{"formula": "MnFe5P", "sg": "P4/mmm", "xc": "AM05", "remark": "doubtful", "magnetic moment [μB per atom]": 0.69}
{"formula": "L21 Co2ScSn", "case": "under biaxial strain of +1.5% in the (001) plane", "xc": "MS1", "magnetic moment [μB per atom]": 0.41, "experiment": "unstrained Co2ScSn (Fm-3m): saturation moment per atom 0.255 μB (at 4.2 or 5 K)"}
{"formula": "Cl6MoNa", "sg": "R-3, #148", "xc": "r²SCAN", "magnetic moment [μB per atom]": 0.12}
{"formula": "S5Se3V4", "sg": "Cm, #8", "xc": "rVV10", "magnetic moment [μB per atom]": 0.21}
{"formula": "CdFe3", "sg": "Cmmm, #65", "xc": "TM", "remark": "doubtful: a reported test of magnetic order or of stability may not show what is said of it", "magnetic moment [μB per atom]": 1.86}
{"formula": "InPrSe2", "sg": "Amm2, #38", "xc": "PBEsol", "magnetic moment [μB per atom]": 0.52}
{"formula": "Fe2Ga2S5", "sg": "P-3m1, #164", "case": "-1.2% [11-20] uniaxial strain", "xc": "r2SCAN+rVV10", "remark": "not the ground state", "magnetic moment [μB per atom]": 0.89}
{"formula": "Sr2FeAgO6", "sg": "R-3", "xc": "MVS", "magnetic moment [μB per atom]": 0.40}